{"formula": "Bi1 K2 Pb3", "sg": "R-3m, #166", "xc": "PBEsol", "remark": "doubtful: the k-mesh, or the interpolation on it, may be too coarse", "mean density of states in a window of roughly ±0.4 eV centred on EF [states/eV per atom]": 0.429, "mixing energy relative to KBi2 and KPb2 in the Fd-3m structure [meV per atom]": -1.972}
{"formula": "Cd1 Te2 Zn1", "sg": "P3m1, #156", "case": "(11-20) surface plane, 4.4 Å thick layer", "xc": "r2SCAN", "calculated smallest valence-to-conduction band gap at the same k-point [eV]": 2.876}
{"formula": "Ta2NbC2Si", "sg": "I4mm", "case": "(110) surface, 8.7 Å film", "xc": "PBE", "average nearest-neighbour interatomic distance [angstrom]": 2.195, "film thickness t from the outermost nuclear positions [angstrom]": 7.130, "separation of the closest pair of atoms [angstrom]": 2.063}
{"formula": "Ge1 Ni1 Pt1 Si1", "sg": "Pmn21, #31", "xc": "PBEsol", "formation enthalpy [eV per atom]": -0.53}